r²SCAN predicts that the (110) B2 AgCd surface (d_slab = 9.4 Å) has an average nearest-neighbor distance of 2.913 Å, a separation of the film's two opposite outermost atomic planes of 7.572 Å and a closest atom–atom distance of 2.906 Å.
PBEsol gives a (100) film of Au2Cu8Si (thickness: approx. 13 Å, indexing: ordered cell, substitution: Li for outermost Au) an average nearest-neighbor distance of 2.451 Å, a thickness t measured between outermost atomic centres of 12.09 Å and a distance from a substituted site to the nearest host atom in the film of 2.539 Å.
r²SCAN predicts that the (10-10) surface of kotulskite (PdTe) (P6_3/mmc) (d_slab = 7.2 Å) has an average nearest-neighbor distance of 2.734 Å, a separation of the film's two opposite outermost atomic planes of 5.767 Å and a closest atom–atom distance of 2.717 Å.
r²SCAN gives the (110) Hf4Pd surface (I4/mmm) (d_slab = 9.0 Å) an average nearest-neighbor distance of 2.851 Å, a separation of the film's two opposite outermost atomic planes of 6.649 Å and a closest atom–atom distance of 2.709 Å.
r²SCAN predicts that the (100) surface of V5Si (Cmmm) (4.1 Å film) has an average nearest-neighbor distance of 2.424 Å, a separation of the film's two opposite outermost atomic planes of 2.519 Å and a closest atom–atom distance of 2.373 Å.
r²SCAN predicts that the (11-20) LaSc2NO2 surface (P-3m1) (d_slab = 4.8 Å) has an average nearest-neighbor distance of 2.110 Å, a separation of the film's two opposite outermost atomic planes of 5.095 Å and a closest atom–atom distance of 2.008 Å.
r2SCAN+rVV10 predicts that a sheet of SnZrO3 (R-3) (1 layer) has an average nearest-neighbor distance of 2.108 Å, a thickness t measured between outermost atomic centres of 4.389 Å and a cell length a of 5.419 Å.
r²SCAN predicts that the (100) surface of Ti3CN2 (P4/nmm) (9.0 Å film) has an average nearest-neighbor distance of 2.049 Å, a separation of the film's two opposite outermost atomic planes of 7.629 Å and a closest atom–atom distance of 1.992 Å.
PBEsol gives the (11-20) surface of SrPdAs (P63/mmc) (4.2 Å film) an average nearest-neighbor distance of 2.581 Å, a separation of the film's two opposite outermost atomic planes of 2.795 Å and a closest atom–atom distance of 2.373 Å.
r²SCAN predicts that the (11-20) PtB surface (P-3m1) (d_slab = 7.7 Å) has an average nearest-neighbor distance of 2.007 Å, a separation of the film's two opposite outermost atomic planes of 6.051 Å and a closest atom–atom distance of 1.893 Å.
PBEsol predicts that the (110) Ti2MoFe surface (P4/mmm) (d_slab = 8.5 Å) has an average nearest-neighbor distance of 2.497 Å, a separation of the film's two opposite outermost atomic planes of 6.473 Å and a closest atom–atom distance of 2.399 Å.
PBEsol predicts that the (101) Sc5MnCu4 surface (P4/mmm) (d_slab = 12.5 Å) has an average nearest-neighbor distance of 2.655 Å, a separation of the film's two opposite outermost atomic planes of 11.72 Å and a closest atom–atom distance of 2.543 Å.
r²SCAN predicts that the (100) LaZn2GaGe surface (Imm2) (d_slab = 8.5 Å) has an average nearest-neighbor distance of 2.680 Å, a separation of the film's two opposite outermost atomic planes of 6.947 Å and a closest atom–atom distance of 2.491 Å.
r²SCAN predicts that the (110) surface of PtNi4 (I4/m) (8.0 Å film) has an average nearest-neighbor distance of 2.451 Å, a separation of the film's two opposite outermost atomic planes of 6.990 Å and a closest atom–atom distance of 2.405 Å.
HSE06 gives the (110) Ga3PAs2 surface (C222_1) (d_slab = 15.9 Å) an average nearest-neighbor distance of 2.423 Å, a separation of the film's two opposite outermost atomic planes of 14.93 Å and a closest atom–atom distance of 2.344 Å.
HSE06 gives the (010) surface of Mg2ZrO4 (C2/m) (5.0 Å film) an average nearest-neighbor distance of 1.922 Å, a separation of the film's two opposite outermost atomic planes of 3.638 Å and a closest atom–atom distance of 1.866 Å.
PBEsol predicts that the (10-10) Ta2CoAl3 surface (P6_3/mmc) (d_slab = 8.8 Å) has an average nearest-neighbor distance of 2.547 Å, a separation of the film's two opposite outermost atomic planes of 7.508 Å and a closest atom–atom distance of 2.415 Å.
r²SCAN gives the (010) Zr2NiSi2 surface (C2/m) (d_slab = 5.8 Å) an average nearest-neighbor distance of 2.457 Å, a separation of the film's two opposite outermost atomic planes of 4.137 Å and a closest atom–atom distance of 2.183 Å.
HSE06 predicts that the (11-20) Mg2HgZnS4 surface (P3m1) (d_slab = 8.0 Å) has an average nearest-neighbor distance of 2.370 Å, a separation of the film's two opposite outermost atomic planes of 6.828 Å and a closest atom–atom distance of 2.251 Å.
r²SCAN predicts that the (001) TaPt2 surface (Cmcm) (d_slab = 4.7 Å) has an average nearest-neighbor distance of 2.599 Å, a separation of the film's two opposite outermost atomic planes of 2.283 Å and a closest atom–atom distance of 2.599 Å.
r²SCAN gives the (110) ZrNi2Sn surface (Fm-3m) (d_slab = 6.6 Å) an average nearest-neighbor distance of 2.641 Å, a separation of the film's two opposite outermost atomic planes of 4.560 Å and a closest atom–atom distance of 2.590 Å.
PBEsol gives the (110) Y2RuCo surface (Fm-3m) (d_slab = 7.1 Å) an average nearest-neighbor distance of 2.800 Å, a separation of the film's two opposite outermost atomic planes of 4.815 Å and a closest atom–atom distance of 2.702 Å.
r²SCAN gives the (010) Ti5TaN6 surface (C2/m) (d_slab = 4.5 Å) an average nearest-neighbor distance of 2.058 Å, a separation of the film's two opposite outermost atomic planes of 2.958 Å and a closest atom–atom distance of 2.011 Å.
r²SCAN gives the (100) CaZnPtGe2 surface (I-4m2) (d_slab = 6.2 Å) an average nearest-neighbor distance of 2.586 Å, a separation of the film's two opposite outermost atomic planes of 4.872 Å and a closest atom–atom distance of 2.431 Å.
HSE06 predicts that the (10-11) ilmenite-type ZnGeO3 surface (R-3) (d_slab = 16.5 Å) has an average nearest-neighbor distance of 1.853 Å, a separation of the film's two opposite outermost atomic planes of 16.21 Å and a closest atom–atom distance of 1.710 Å.
PBEsol predicts that the (11-20) LiRuO3 surface (R3c) (d_slab = 7.5 Å) has an average nearest-neighbor distance of 1.849 Å, a separation of the film's two opposite outermost atomic planes of 7.657 Å and a closest atom–atom distance of 1.714 Å.
r²SCAN gives the (010) YIrSi surface (Pnma) (d_slab = 8.4 Å) an average nearest-neighbor distance of 2.528 Å, a separation of the film's two opposite outermost atomic planes of 6.460 Å and a closest atom–atom distance of 2.327 Å.
r²SCAN gives the (11-20) KRhSe2 surface (R3m) (d_slab = 5.7 Å) an average nearest-neighbor distance of 2.623 Å, a separation of the film's two opposite outermost atomic planes of 4.979 Å and a closest atom–atom distance of 2.397 Å.
PBEsol predicts that the (11-20) KHoS2 surface (R-3m) (d_slab = 6.0 Å) (remark: not the ground state) has an average nearest-neighbor distance of 2.741 Å, a separation of the film's two opposite outermost atomic planes of 4.394 Å and a closest atom–atom distance of 2.568 Å.
r²SCAN predicts that the (010) Rb2WF4Cl2 surface (C2/m) (d_slab = 9.2 Å) has an average nearest-neighbor distance of 2.261 Å, a separation of the film's two opposite outermost atomic planes of 8.476 Å and a closest atom–atom distance of 1.871 Å.
r²SCAN predicts that the (100) Ti4NbN4 surface (I4/m) (d_slab = 10.0 Å) has an average nearest-neighbor distance of 2.023 Å, a separation of the film's two opposite outermost atomic planes of 9.355 Å and a closest atom–atom distance of 1.918 Å.
PBEsol predicts that the (10-10) MnAl6Si2 surface (P-62m) (d_slab = 11.8 Å) has an average nearest-neighbor distance of 2.492 Å, a separation of the film's two opposite outermost atomic planes of 9.923 Å and a closest atom–atom distance of 2.414 Å.